## Ti2NbAlC2 [P6_3/mmc]
anisotropic Eliashberg theory in r2SCAN results
superconducting temperature by anisotropic Eliashberg theory in r2SCAN: 0.0 K

## ZrHgCd2 [P4/mmm]
anisotropic Eliashberg theory in r2SCAN results
superconducting temperature by anisotropic Eliashberg theory in r2SCAN: 0.5 K

## Ti3Nb2CN4 [R-3m]
anisotropic Eliashberg theory in r2SCAN results
superconducting temperature by anisotropic Eliashberg theory in r2SCAN: 19.9 K

## Ti3Ge [Pm-3m]
anisotropic Eliashberg theory in r2SCAN results
superconducting temperature by anisotropic Eliashberg theory in r2SCAN: 3.9 K